With PBEsol ΔSCF on r2SCAN+rVV10 geometries, we obtain for an N atom (in C6H17HfN2; bonded to 2 C and Hf) of the adsorbed product of the step O-Hf(NEtMe)3* → O-HfH(NEtMe)2* + MeN=CHMe (earlier: Hf(NEtMe)4 binds at O-H and loses NEtMe as HNEtMe) on hydroxylated (-111) face of monoclinic-phase HfO₂ bearing 2.3 terminal and 2.3 bridging OH groups per square nanometer (adsorption density 0.76 nm⁻²) (remark: its lab check passed, but had no case like this; the product may have lower forms) a BE(N 1s) relative to E_vac of the surface prior to adsorption (single-line experimental calibration) of 402.69 eV.
With optB88-vdW//rev-vdW-DF2, we obtain for decomposition of adsorbed Al(CH₃)F to adsorbed AlF and adsorbed CH₃ on the Mo(111) surface (remark: this method puts whole depositions too far uphill) a surface reaction energy ΔE, each adsorbate in its own cell of 0.02 eV.